compound  case  method  remark  transition-state level, with the zero of energy at the separated reactants [eV]  energy barrier with respect to the adsorbed state [eV]  transition-state destabilization by the inhibitor (positive if raised), inhibited minus uninhibited surface at their respective best sites [eV]  reaction energy with the products still adsorbed, referenced to the separated reactants [eV]
bare W(110) surface  reaction Hf(NMe2)4 → C8H23HfN4* + H* (by C-H scission; Hf(NMe2)4 = tetrakis(dimethylamido)hafnium) at a full inhibitor layer of trichloro(propyl)silane (bound by Si(nPr)Cl3 → SiC3H7* + 3 Cl*; 1.3 per nm²), 1.48 nm² surface unit cell  r2SCAN+rVV10  not checked against measurements; the inhibitors move aside, over an unknown barrier  -0.49  1.07  3.13  -0.99